Within PET-OMat-S (machine-learned potential), CaPbSe2 in R-3m, #166 is found to have a bulk elastic modulus of 48 GPa.

ordered Cd0.4Hg0.6Te in R3m, #160 was studied in r2SCAN, where its a-axis length equals 4.647 Å, its unit-cell edge length c equals 56.79 Å, its density ρ equals 6.869 g/cm3, its mean nearest-neighbour distance equals 2.842 Å, its minimum first-shell distance around Te equals 2.839 Å and its longest Te bond length in the first coordination shell equals 2.854 Å.

Within PBEsol, AlFO4Sr3 in I4/mcm, #140 is found to have a frequency of the lowest Γ-point optical mode (negative values denote imaginary frequencies) of 67.08 cm^-1, an orientationally averaged electronic relative permittivity ε_r,∞ of 3.479, a zero-frequency electronic refractive index (directional average) of 1.865 and a birefringence n_∥ − n_⊥ relative to the optic axis of -0.008.

ZnZr5 in P-62m, #189 was studied in HISS, where its second-order elastic constant C33 equals 174.9 GPa, its second-order elastic constant C44 equals 55.54 GPa, its Voigt-Reuss-Hill Poisson ratio ν_VRH equals 0.261, its polycrystalline P-wave velocity equals 5.114 km s⁻¹, its transverse acoustic velocity v_T in polycrystalline form equals 2.907 km s⁻¹ and its Debye temperature Θ_D from the average sound velocity equals 342.4 K.

Hf3N6V2Zr in P-6m2, #187 was studied in HSE06, where its DOS near E_F (about ±0.4 eV) equals 0.354 states/eV per atom.

MgZr3 in Pm-3m, #221 was studied in AM05, where its DOS near E_F (about ±0.2 eV) equals 1.131 states/eV per atom.

monoclinic tungsten diphosphide was studied in LDA (remark: doubtful: it includes the strain energy of another functional's geometry), where its ΔE_f equals -0.49 eV atom⁻¹.

CoFe2 in Cmmm, #65 was studied in MACE-MPA-0 (machine-learned potential) (remark: without LO-TO splitting), where its top zone-centre optical mode equals 281 cm^-1.

Al3CoSn2Y3 in P-62m, #189 was studied in optB88-vdW, where its volume per atom equals 21.5 Å³/atom.

BeHg4S4Te in R3m, #160 was studied in r2SCAN, where its ΔE_f equals -0.27 eV atom⁻¹.

ClFRb in I4/mmm, #139 (fixed CsClF cell) was studied in EV93, where its calculated smallest direct gap equals 3.211 eV.

Within PBEsol, Al3InP3Sb in Pmm2, #25 (+3% equibiaxial strain in (001)) is found to have a frequency of the lowest Γ-point optical mode (negative values denote imaginary frequencies) of 63.43 cm^-1.

KRhSe2 in R3m was studied in rev-vdW-DF2 (remark: without LO-TO splitting), where its top zone-centre optical mode equals 227 cm^-1.

Zr2ZnAgIn2 in P-6m2 was studied in HSE06, where its calculated VBM–CBM gap equals 0.00 eV.

Within HSE06, FeInRh2 in P4/mmm, #123 (P = 3 GPa) is found to have a DOS near E_F (about ±0.2 eV) of 0.165 states/eV per atom, a degree of spin polarisation around E_F of 51.22 % and a maximum site-projected spin moment of 3.739 μB.

Within r²SCAN+D4, SrMgAg2In2 in C2/m is found to have a volume per atom of 24.6 Å³/atom.